Calculated properties

Task: estimate the PBE0-D3(BJ)//ωB97X-D3(BJ) result for gaseous NbOF (name: fluorooxoniobium) (remark: not checked against measurements; a ground state's spin is unsure).
Answer: adiabatic electron affinity E<sub>ea</sub> 1.44 eV and E(neutral) − E(anion) at the anion's equilibrium geometry 1.67 eV

Q: What does HSE06-D3(BJ)//r2SCAN+rVV10 with a ωB97M-V cluster correction give for the etch step (*Si)3Si(CH3) + H2O(g) + H2O(g) → (*Si)2Si(CH3)(OH) + *SiH + H2O(g) (H2O breaking the Si-Si back bond, with a second H2O as the proton's relay) on CH<sub>3</sub>-terminated Si(111) (one CH<sub>3</sub> per top-layer Si) (computational cell spanning 1.15 nm² in the surface plane) (remark: r2SCAN+rVV10 missed its lab check on barriers; a higher saddle may lie on the way; the saddle covers only a later part of the step; the saddle covers only part of the step)?
A: The activation energy of the reverse reaction starting from the adsorbed products is 2.72 eV.

Q: What does GGA-PBEsol give for Vac<sub>Ag</sub>-mediated Au<sub>Ag</sub> diffusion in Ag (path: the lowest for long-range travel) (remark: a rival form or path lies close; this method missed its lab check)?
A: The ΔP<sub>min</sub>, lowest principal value of the transition-state elastic dipole tensor less the orientational average of the ground-state one (P > 0 for expansion) is 0.1 eV, the intermediate principal component of the activation elastic dipole, saddle point minus orientation-averaged ground state (positive if it expands the crystal) is 0.3 eV and the highest principal value of the activation elastic dipole tensor (saddle point minus orientation-averaged ground state, positive for expansion) is 6.1 eV.

Q: What does CCSD(T)//PBE0-D3(BJ) give for the gas-phase reaction LaCl2(SH) → LaCl2 + SH (remark: not checked against measurements)?
A: The bond-breaking enthalpy at 298 K is 384.4 kJ mol⁻¹.

Q: What does rev-vdW-DF2 give for AlCpCl adsorbed on Al-terminated γ-TiAl(110) (remark: some starts fell apart, so it may be short-lived)?
A: The smallest bond length between Al of the adsorbate and Ti of the surface is 2.58 Å, the d<sub>min</sub>(Al_ads-Al_surf) is 2.77 Å, the smallest bond length between Cl of the adsorbate and Al of the surface is 2.42 Å, the largest C-C bond length inside the adsorbate is 1.45 Å, the longest aluminum-carbon bond length in the adsorbate is 2.50 Å and the d(Al–Cl) in the adsorbate is 2.39 Å.

Q: What does r2SCAN+rVV10 give for a gain peak (mostly the umbrella of CH3 bonded to Si) in the infrared difference spectrum (after less before, reacting groups only, field normal to the surface, 20 cm-1 line width) of the step Si-H* + SiMe3(NMe2) → Si-SiMe3* + HNMe2 on H-passivated 4H-SiC(0001) with one H per top-layer Si atom (cell covering 1.0 square nanometres) (remark: not checked against measurements; the product may have lower forms)?
A: The IR intensity gain per cell, expressed as a single line of equal peak height is 7.7 km/mol.

Task: estimate the RPBE on rescaled r2SCAN geometries result for S trapped at a vacancy in Pd [Fm-3m, cubic] (remark: not checked against measurements; run without spin, though r2SCAN would give the crystal moments).
Answer: log10 of the vacancy concentration per host atom required to trap 50% of the S at 100 °C -16.6, log10 of the vacancy concentration per host atom required to trap 50% of the S at 400 °C -10.0 and log10 of the vacancy concentration per host atom required to trap 50% of the S at 800 °C -6.9

Q: What does B2GP-PLYP-D3(BJ)//ωB97X-D3(BJ) give for the gas-phase dissociation MoMeF3 → MoF3 + CH3 (remark: not checked against measurements)?
A: The 0 K bond dissociation energy is 2.27 eV.